At the r²SCAN level, LiGd2N2 [P4/nmm] shows a density of 7.09 g/cm³, an energy above competing phases of 26 meV/atom, a cohesive energy of 5.24 eV/atom and a states at Fermi level of 0.08 per eV per atom.

At the r²SCAN level, orthorhombic Li₂CuVO₄ [Pmn2₁] shows an electronic permittivity by r2SCAN of 5.19.

According to r²SCAN, cubic LiWO₂ [F-43m] has a magnetic moment of 0.00 μB per atom.

At the r²SCAN level, orthorhombic GdNi₂Si [Cmcm] (remark: the magnetic order is undecided) shows a magnetic moment of 1.83 μB per atom.